{"compound": "Mg3Sb2", "space_group": "P-3m1", "system": "-3% biaxial strain in the (10-10) plane", "measured": "unstrained Mg3Sb2 (P-3m1): band gap = 0.82 eV (0 K)", "method": "PW91", "calculated band gap [eV]": 0.00}